Simulation summary

Compound	Space group	System	measured	Method	Remark	Result
(11-20)-oriented CdHgSSe surface	No. 160	8.5 Å thick film	-	HSE03	-	calculated smallest direct gap 1.698 eV
(001)-oriented SnGeO4 surface	No. 14	9.8 Å thick film	-	SevenNet-0 (machine-learned potential)	-	surface energy 1.08 J/m²
(010)-oriented InGaAs2 surface	No. 8	10.4 Å thick film	Ga0.5In0.5As (alloy): band gap 0.8 eV (polycrystal, 100 K, direct, n = 5e16 to 2.5e18 cm-3, photoconductivity)	r2SCAN+D3(BJ)	-	calculated band gap 1.07 eV
wurtzite CdTe	-	-	CdTe (ZnS type, F-43m): formation enthalpy -24.33 kcal/mol (298 K)	LDA	-	formation energy -0.35 eV per atom
(100)-oriented AlWMo surface	No. 107	6.5 Å thick film	-	r²SCAN	-	surface energy 3.01 J/m²
GeSb2Se4	No. 160	-	-	revTPSS	-	calculated smallest direct gap 0.296 eV
(100)-oriented Cd3SeTe2 surface	No. 44	9.0 Å thick film	-	WC	-	calculated smallest direct gap 1.597 eV
(010)-oriented OsSbSe surface	No. 14	9.5 Å thick film	-	HSE06	doubtful: the k-mesh, or the interpolation on it, may be too coarse	work function 4.76 eV